First-principles data

We ran HSE06 hybrid DFT on Ni$_{2}$MnO$_{4}$ in Cmmm, orthorhombic and found that its calculated minimum direct band gap is 3.41 eV and its mass density is 5.53 g/cm³.
We ran HSE06 hybrid DFT on KCu$_{2}$NbSe$_{4}$ in Ama2, orthorhombic and found that its calculated minimum direct band gap is 2.25 eV.
We ran HSE06 hybrid DFT on TlAlO$_{2}$ in I-42d, tetragonal and found that its calculated minimum direct band gap is 3.71 eV, its mass density is 7.15 g/cm³ and its E$_{compound}$ − E$_{competing}$ phases is 15 meV per atom.
We ran HSE06 hybrid DFT on Rb$_{2}$TeI$_{2}$Cl$_{4}$ in I4/m, tetragonal and found that its calculated minimum direct band gap is 2.80 eV.
When GaI3Cl6 in R-3 is calculated with HSE06 hybrid DFT, the calculated minimum direct band gap is 2.74 eV.
When LiSi(CN2)N in P3m1 is calculated with HSE06 hybrid DFT, the calculated minimum direct band gap is 3.84 eV, the mass density is 2.49 g/cm³ and the E$_{compound}$ − E$_{competing}$ phases is 252 meV per atom.
When ThPo$_{2}$O$_{6}$ in Immm, orthorhombic is calculated with HSE06 hybrid DFT, the calculated minimum direct band gap is 3.61 eV.
When SbO(PO$_{4}$) in C2/c, monoclinic is calculated with HSE06 hybrid DFT, the calculated minimum direct band gap is 4.94 eV.
When CsZnPO4 in Pnma is calculated with HSE06 hybrid DFT, the calculated minimum direct band gap is 5.98 eV.
We ran HSE06 hybrid DFT on Ba$_{3}$Co(CN)$_{3}$ in P6$_{3}$/m, hexagonal and found that its calculated minimum direct band gap is 1.75 eV.
We ran HSE06 hybrid DFT on NaSb in P2$_{1}$/c, monoclinic and found that its calculated minimum direct band gap is 1.08 eV. Experimentally, it has a band gap of 0.82 eV.
When wurtzite gallium(III) nitride is calculated with HSE06 hybrid DFT, the calculated minimum direct band gap is 3.20 eV. In experiments on GaN (P63mc), the band gap is 3.4 eV (bulk).
When LiAl(CN2)2 in Pnnm is calculated with r2SCAN+D4, the calculated minimum direct band gap is 4.03 eV.
When RaMoO$_{4}$ in I4$_{1}$/amd, tetragonal is calculated with HSE06 hybrid DFT, the calculated minimum direct band gap is 5.54 eV.
We ran r2SCAN+rVV10 on Ge2TeSe in R3m and found that its calculated minimum direct band gap is 0.71 eV.
We ran HSE06 hybrid DFT on PbInBr$_{3}$ in R3c, rhombohedral and found that its calculated minimum direct band gap is 3.22 eV.
When Ag$_{3}$SnF$_{7}$ in Cm, monoclinic is calculated with HSE06 hybrid DFT, the calculated minimum direct band gap is 2.94 eV.
We ran r2SCAN meta-GGA on samarium vanadate in Ia-3d, cubic (remark: 4f levels left out) and found that its calculated minimum direct band gap is 2.94 eV.
When CaCuP in P6$_{3}$/mmc, hexagonal is calculated with HSE06 hybrid DFT, the calculated minimum direct band gap is 1.38 eV.
We ran r2SCAN+rVV10 on Cd(OH)2 in P-3m1 and found that its calculated minimum direct band gap is 2.60 eV.
We ran r2SCAN meta-GGA on Na2TiO3 in P21/c and found that its calculated minimum direct band gap is 4.16 eV.
We ran r2SCAN meta-GGA on NaTlO in P3m1 and found that its calculated minimum direct band gap is 2.00 eV.
We ran r2SCAN+rVV10 on Cs$_{2}$TeSe$_{2}$ in Imm2, orthorhombic and found that its calculated minimum direct band gap is 0.95 eV.
We ran DFT-LDA on RbBiTi$_{2}$O$_{6}$ in Amm2, orthorhombic and found that its calculated minimum direct band gap is 2.88 eV.
When KAs$_{2}$O$_{3}$I in R3m, rhombohedral is calculated with HSE06 hybrid DFT, the calculated minimum direct band gap is 4.66 eV.
When PtSi2As2 in Pmmn is calculated with r2SCAN meta-GGA, the calculated minimum direct band gap is 1.19 eV.
We ran r2SCAN+rVV10 on cesium platinide in P6$_{3}$/mmc, hexagonal and found that its calculated minimum direct band gap is 2.07 eV.
When Sr$_{2}$BeO$_{3}$ in Cmce, orthorhombic is calculated with r2SCAN meta-GGA, the calculated minimum direct band gap is 4.59 eV.
When Na2PbS2 in P-3m1 is calculated with HSE06 hybrid DFT, the calculated minimum direct band gap is 2.56 eV.
We ran HSE06 hybrid DFT on HgTaO$_{3}$ in P-31m, trigonal and found that its calculated minimum direct band gap is 3.47 eV, its mass density is 7.77 g/cm³ and its E$_{compound}$ − E$_{competing}$ phases is -10 meV per atom.
We ran HSE06 hybrid DFT on LiTlO$_{2}$ in I4$_{1}$/amd, tetragonal and found that its calculated minimum direct band gap is 2.50 eV.
We ran HSE06 hybrid DFT on sodium phosphate dibasic in Pmn2$_{1}$, orthorhombic and found that its calculated minimum direct band gap is 6.23 eV.